First-principles data

r2SCAN meta-GGA predicts that hexagonal NbPbSe2 in P-6m2 has an electrical resistivity due to phonon scattering at 300 K in the direction of highest conductivity, calculated with r²SCAN of 39.55 μΩ·cm, a resistivity anisotropy ρ_max/ρ_min (r2SCAN) of 2.77, a Ziman resistivity ρe-ph at T = 77 K (r²SCAN) of 10.28 μΩ·cm, a temperature coefficient of the phonon-limited resistivity at 300 K in r2SCAN of 0.349 % per K, a τ_Drude (300 K, r2SCAN) of 5.5 fs and a ħω_p (r²SCAN) of 4.22 eV. r2SCAN meta-GGA predicts that tetragonal MoCu2Se4 in I-42m has an E_form of -0.43 eV/atom. r2SCAN+rVV10 predicts that orthorhombic NiCs2Te4 in Cmcm has a total magnetic moment per atom of 0.00 μ_B/atom. r2SCAN meta-GGA gives orthorhombic In8HoNa in Amm2 an E_form of -0.24 eV/atom.